First-principles data

missing O atom with H added, near the boundary of amorphous HfO2 on amorphous SiO2, 2.7 Å into the a-HfO2 from interface 1 | DFT (r2SCAN) (remark: one site in one model; includes a wider rearrangement of the stack; a lower structure may be missing; the passivant doesn't stay bonded at the defect; a nearby site is lower; a lower state of another sort isn't counted; not checked against measurements) | binding energy relative to interstitial H 3.8 Å into amorphous HfO2, bound positive, Fermi level at the amorphous HfO2 valence band edge: -0.89 eV